First-principles data

[r²SCAN] Rh2TiHfSi2 (Pmn21): density ρ = 9.009 g/cm^3, mean distance to the closest neighbouring atom = 2.506 Å, a = 3.851 Å, b lattice parameter = 6.386 Å, lattice constant c = 7.321 Å, average distance d_avg from Ti to the 11 nearest atoms = 2.837 Å